Computed values

HSE06 gives Tl4Au4Se2TeS (space group Imm2) an atomic volume of 31.1 Å³/atom.
r²SCAN predicts that Ag2HgSnS3Se (space group Cm) has an atomic volume of 25.5 Å³/atom.
HSE06 gives Zr3CuAu2Ga3Sn3 (space group P-1) an atomic volume of 18.8 Å³/atom.
r²SCAN gives SiGeO4 (space group Cc) an atomic volume of 15.5 Å³/atom.